First-principles data

Within r²SCAN, an ordered alloy with Si on 1 of 8 In sites in InP (F-43m, #216) (cell formula In7SiP8, SG F-43m, charge 0, tensile axis [111], other σ_ij = 0) is found to have a volume change (at 1% tensile strain) of 0.4 %, a volume change (at 2.5% tensile strain) of 0.9 %, a volume change (at 5% tensile strain) of 2.1 %, a volume change (at 7.5% tensile strain) of 3.4 %, a volume change (at 10% tensile strain) of 4.9 % and a volume change (at 12.5% tensile strain) of 6.6 %.